Computed values

[HSE06 on r²SCAN geometries] amorphous In-Ga-Zn oxide (In:Ga:Zn = 2:1:2), O atom (bonded to 2 In, 1 Ga and 1 Zn; 3.25 Å from the defect) at an O vacancy holding two H (charge +2; as one H on metal and a hydroxyl; the missing O was bonded to 3 In and 1 Zn; nearest metals Zn at 1.9 Å, In at 2.1 Å, In at 2.2 Å, Ga at 3.7 Å and In at 3.8 Å) (remark: such values missed their lab check; a learned potential made the glass; the sign means little, as η is near 1): quadrupole coupling C_Q of ¹⁷O = -2.92 MHz
[DFT-r2SCAN] α-quartz SiO2 in P3221, C on O's site next to F on O's site, net spin 0 μB at charge +1 and 1 μB at charge 0 (remark: such values missed their lab check): relaxation energy (charge +1, from the geometry of charge 0) = 0.90 eV, Huang Rhys factor (charge +1, from the geometry of charge 0) = 21, effective phonon energy (charge +1, along the +1/0 configuration coordinate) = 30 meV, relaxation energy (charge 0, from the geometry of charge +1) = 1.13 eV, Huang Rhys factor (charge 0, from the geometry of charge +1) = 25, effective phonon energy (charge 0, along the +1/0 configuration coordinate) = 36 meV